## C9H8F7NSi (P-1)
r2SCAN+rVV10 results
electron effective mass mn* (density of states): 6.7 m_0
conduction-band effective DOS at room temperature: 4.3e+20 per cm³
E_CB2 − E_CB1: 0.01 eV
hole eff. mass: 19 m_0
hole density-of-states effective mass: 9.9 m_0
effective density of states in the valence band at room temperature: 7.8e+20 per cm³

## NbRu4Sn3 (I4/mmm), 119Sn Mössbauer spectrum
r2SCAN results
mean isomer shift δ with respect to CaSnO3 or SnO2: 1.28 mm/s

## GaVMo3S8 (R3m)
r2SCAN results
electric field gradient Vzz at Ga: -0.41 ×10²¹ V/m²
EFG asymmetry parameter η at the Ga site: 0.00
magnitude of the Ga quadrupole coupling constant: 1.69 MHz
highest-frequency Ga NQR line: 0.843 MHz
electric field gradient Vzz at V: 0.26 ×10²¹ V/m²
EFG asymmetry parameter η at the V site: 0.00

## Ca4As2N (I4/mmm)
r2SCAN results
electric field gradient Vzz at As: -2.42 ×10²¹ V/m²
EFG asymmetry parameter η at the As site: 0.00
magnitude of the As quadrupole coupling constant: 18.2 MHz
highest-frequency As NQR line: 9.08 MHz
electric field gradient Vzz at N: 1.46 ×10²¹ V/m²
EFG asymmetry parameter η at the N site: 0.00